At the DFT-r2SCAN level, Ba3SiS5 in Pnma, no. 62 shows a theoretical density of 4.04 g/cc, an energy relative to the most stable decomposition products of -10 meV per atom and a cohesive energy of the solid of 4.86 eV atom⁻¹. In experiments on it, the density is 4.04 g/cm³ (X-ray diffraction). At the revTPSS level, C54 TiSi2 in Fddd, no. 70 shows a theoretical density of 4.18 g/cc and a total density of states (TDOS) at EF of 0.37 per eV per atom. When TiSi2 (Fddd) is measured, the density is 4.15 g/cm³ (orthorhombic, theoretical density). According to DFT-r2SCAN, Te in P-3m1, no. 164 has a theoretical density of 6.07 g/cc and a cohesive energy of the solid of 2.18 eV atom⁻¹. In experiments on Te (P3121), the cohesive energy is 196.73 kJ/mol (enthalpy of atomization at 298 K). In experiments on Te (metallic, P3121), the density is 6.25 g/cm³ (293 K). According to DFT-r2SCAN, MnAl5 in P-62m, no. 189 has a theoretical density of 3.53 g/cc, an energy relative to the most stable decomposition products of 62 meV per atom, a cohesive energy of the solid of 3.62 eV atom⁻¹ and a total density of states (TDOS) at EF of 0.41 per eV per atom. According to r2SCAN+U, ZnMnF5 in C2/c, no. 15 has a theoretical density of 4.04 g/cc and an energy relative to the most stable decomposition products of 34 meV per atom. At the DFT-r2SCAN level, V2GeN in P63/mmc shows a theoretical density of 6.58 g/cc, an energy relative to the most stable decomposition products of 50 meV per atom, a cohesive energy of the solid of 5.31 eV atom⁻¹ and a total density of states (TDOS) at EF of 0.42 per eV per atom. At the DFT-r2SCAN level, monoclinic FeC2O4·2H2O shows a theoretical density of 2.37 g/cc, an energy relative to the most stable decomposition products of 47 meV per atom and a cohesive energy of the solid of 4.71 eV atom⁻¹. According to DFT-r2SCAN, ZrTiN in Pmmn, no. 59 has a theoretical density of 5.86 g/cc, an energy relative to the most stable decomposition products of 73 meV per atom, a cohesive energy of the solid of 6.40 eV atom⁻¹ and a total density of states (TDOS) at EF of 0.61 per eV per atom. According to DFT-r2SCAN, ZnAl2GeN4 in I-42m has a theoretical density of 4.74 g/cc, an energy relative to the most stable decomposition products of 9 meV per atom and a cohesive energy of the solid of 4.94 eV atom⁻¹. According to DFT-r2SCAN, Co3Al in Fm-3m has a theoretical density of 7.48 g/cc, an energy relative to the most stable decomposition products of 43 meV per atom, a cohesive energy of the solid of 4.67 eV atom⁻¹ and a total density of states (TDOS) at EF of 0.71 per eV per atom. At the DFT-r2SCAN level, ordered Sn0.5Ge0.5O2 in P-421m, no. 113 shows a theoretical density of 6.63 g/cc, an energy relative to the most stable decomposition products of 41 meV per atom and a cohesive energy of the solid of 4.89 eV atom⁻¹. At the r2SCAN+U level, KLiFe2Si4O12 in C2, no. 5 shows a theoretical density of 3.48 g/cc and an energy relative to the most stable decomposition products of 38 meV per atom. According to DFT-r2SCAN, YThCo4B4 in P4/mmm, no. 123 has a theoretical density of 8.18 g/cc, an energy relative to the most stable decomposition products of 0 meV per atom, a cohesive energy of the solid of 5.88 eV atom⁻¹ and a total density of states (TDOS) at EF of 0.29 per eV per atom. According to DFT-r2SCAN, In24Sn5 in I4/m, no. 87 has a theoretical density of 7.14 g/cc, a cohesive energy of the solid of 2.50 eV atom⁻¹ and a total density of states (TDOS) at EF of 0.46 per eV per atom. According to DFT-r2SCAN, Mn2Rh in I4/mmm has a theoretical density of 8.36 g/cc, an energy relative to the most stable decomposition products of -41 meV per atom, a cohesive energy of the solid of 4.37 eV atom⁻¹ and a total density of states (TDOS) at EF of 0.20 per eV per atom. At the DFT-r2SCAN level, boron subarsenide (B6As) shows a theoretical density of 3.60 g/cc, an energy relative to the most stable decomposition products of -180 meV per atom and a cohesive energy of the solid of 5.93 eV atom⁻¹. When it is measured, the density is 3.583 g/cm³ (boron carbide type, rhombohedral, 300 K, X-ray). According to DFT-r2SCAN, Ti8Nb in I4/mmm, no. 139 has a theoretical density of 5.04 g/cc, an energy relative to the most stable decomposition products of 94 meV per atom, a cohesive energy of the solid of 4.78 eV atom⁻¹ and a total density of states (TDOS) at EF of 1.50 per eV per atom. According to r2SCAN+U, normal spinel ZnFe2O4 has a theoretical density of 5.31 g/cc and an energy relative to the most stable decomposition products of 0 meV per atom. Experiment gives it a density of 5.33 g/cm³ (293 K). At the DFT-r2SCAN level, Cu2TeS in Pca21 shows a theoretical density of 6.41 g/cc, an energy relative to the most stable decomposition products of 122 meV per atom and a cohesive energy of the solid of 3.32 eV atom⁻¹. At the DFT-r2SCAN level, BaPb2Cl6 in P-31m, no. 162 shows a theoretical density of 4.03 g/cc, an energy relative to the most stable decomposition products of 64 meV per atom and a cohesive energy of the solid of 3.57 eV atom⁻¹. According to r2SCAN+U, AlCrF5 in Immm has a theoretical density of 3.45 g/cc and an energy relative to the most stable decomposition products of 29 meV per atom. According to r2SCAN+rVV10, Pb3SnTe4 in Pm-3m has a theoretical density of 7.72 g/cc, an energy relative to the most stable decomposition products of 5 meV per atom and a cohesive energy of the solid of 3.28 eV atom⁻¹. According to DFT-r2SCAN, CdIn2SiAs4 in I-4 has a theoretical density of 5.31 g/cc, an energy relative to the most stable decomposition products of 22 meV per atom and a cohesive energy of the solid of 3.03 eV atom⁻¹. At the DFT-r2SCAN level, FeCo3 in Fm-3m shows a theoretical density of 8.64 g/cc, an energy relative to the most stable decomposition products of 29 meV per atom, a cohesive energy of the solid of 4.79 eV atom⁻¹ and a total density of states (TDOS) at EF of 0.89 per eV per atom.